r²SCAN run on Cr5Ir intermetallic in P4/mmm (remark: doubtful) finished: net magnetization = 0.4 μB per atom
PBEsol run on Hf5VRu4 intermetallic in P4/mmm, (110)-oriented surface, thickness t = 9.1 Å (remark: doubtful) finished: near-Fermi-level density of states (DOS, window half-width ≈ 0.2 eV) = 0.729 states/eV per atom, spin polarization ratio near the Fermi energy = 1.12 %, largest local spin magnetic moment μ_spin = 1.627 Bohr magnetons
TM run on titanium aluminum nitride (Ti6Al2N) in Fm-3m, Hf replacing Ti, 1 of 24 replaced finished: near-Fermi-level density of states (DOS, window half-width ≈ 0.4 eV) = 1.026 states/eV per atom
PBEsol run on NbFeIr2 intermetallic in P4/mmm finished: near-Fermi-level density of states (DOS, window half-width ≈ 0.4 eV) = 0.771 states/eV per atom, spin polarization ratio near the Fermi energy = -29.84 %, largest local spin magnetic moment μ_spin = 1.220 Bohr magnetons
HSE12s run on Li2MgRuO4 in P2/m (remark: doubtful) finished: calculated widest band gap in the vicinity of the Fermi level = 2.487 eV
r²SCAN run on MgHg4Zn3S8 in P3m1, neutral Zn-on-Hg antisite (site 2 of 4), 48-atom cell, from the pure elements finished: formation enthalpy = -1.6 eV
optPBE-vdW run on yttrium scandium telluride (YScTe3) in P21/m, (010)-oriented surface, thickness t = 6.3 Å finished: calculated direct gap Eg,dir = 0.793 eV
HSE06 run on Nb2VCN2 in P3m1, S substituting for C (6-fold site), 1 in 8 finished: near-Fermi-level density of states (DOS, window half-width ≈ 0.4 eV) = 0.287 states/eV per atom
MACE-MPA-0 (machine-learned potential) run on Ru2CuAl3 intermetallic in Cmmm, (010)-oriented surface, thickness t = 6.2 Å finished: γ_surf = 1.9 J/m2
MACE-MPA-0 (machine-learned potential) run on Al, neutral O at an interstitial site, relative to the pure elements, supercell of 27 atoms finished: formation enthalpy = -4.0 eV
HSE06 run on pyrite-type SnN2(001) surface, thickness t = 7.6 Å finished: E_vac − E_VBM = 4.4 eV
HISS+SOC run on K2MgGeS4 in C2 finished: calculated energy gap = 4.7 eV
PBEsol run on In4AlGaP4Sb2 in Cm (remark: doubtful: it relaxed to a cell whose proportions differ from the given one's by over 8%) finished: average electron effective mass = 0.05 mₑ
PBEsol run on tetragonal YC2 in I4/mmm, Ta substituting for Y, 1 in 8 finished: lattice parameter along the a axis = 3.559 Å, c-axis length = 6.092 Å, ⟨dNN⟩ (dopant site, 10-fold coordination) = 2.413 Å, volume change per atom = -4.430 %
HSE06 run on LaLuTa2O8 in P2, Hf substituting for Ta (site 2 of 2), 1 in 4 finished: calculated widest band gap in the vicinity of the Fermi level = 4.305 eV, calculated gap between the highest occupied and lowest unoccupied levels = 0.787 eV, M_tot per cell = 1 Bohr magnetons, largest local spin magnetic moment μ_spin = 0.396 Bohr magnetons
mBEEF run on AuNiBi2 intermetallic in P-3m1, neutral Bi-on-Ni antisite defect, supercell of 36 atoms finished: near-Fermi-level density of states (DOS, window half-width ≈ 0.4 eV) = 0.437 states/eV per atom